DFT results

K₅RbBr₆ in No. 8 by HSE06 => mean distance from Rb to its 6 nearest neighbours 3.444 Å, mean distance from K to its 6 nearest neighbours 3.352 Å
RbTl₃La₂In₂O₈ in No. 12 by HSE06 => mean distance from Rb to its 6 nearest neighbours 2.861 Å, mean distance from Tl to its 6 nearest neighbours 2.935 Å
KRb₂Tl₃I₆ in No. 12 by r2SCAN => mean distance from Rb to its 6 nearest neighbours 3.658 Å, mean distance from K to its 6 nearest neighbours 3.572 Å